CsRb2LaF6 in C2/m, (010) surface, 7.0 Å film by PBEsol => electron affinity 1.23 eV
monoclinic strontium titanate (SrTiO3) in P2_1/m, (010) facet, 3.8 Å thick layer by WC => electron affinity 1.10 eV; vs experiment: SrTiO3 (Pm-3m): electron affinity 3.9 eV
orthorhombic barium zinc oxysulfide (BaZnOS) in Pca2_1, (100) facet, 12.5 Å thick layer by PBEsol => electron affinity 2.39 eV
monoclinic V2CdBr6 in C2/m, free-standing 2D crystal, 1 layer thick by r2SCAN+D3(BJ) (remark: not the ground state) => electron affinity 3.17 eV
trigonal Ca2PbBr6 in P-31m, (10-11) facet, 9.0 Å thick layer by PBEsol+D3(BJ) => electron affinity 3.51 eV
orthorhombic CsHg2GaTe4 in I222, (001) facet, 18.9 Å thick layer by PBEsol+D3(BJ) => electron affinity 3.92 eV
orthorhombic BaYb2NiO5 in Immm, (100) facet, 5.5 Å thick layer by PBEsol (remark: doubtful: the cells may be in different spin or electronic states, so their differences needn't come from the stated change; 4f levels left out) => electron affinity 2.91 eV
rhombohedral tin sesquiselenide (Sn2Se3) in R-3c, (10-11) facet, 5.8 Å thick layer by r2SCAN => electron affinity 4.67 eV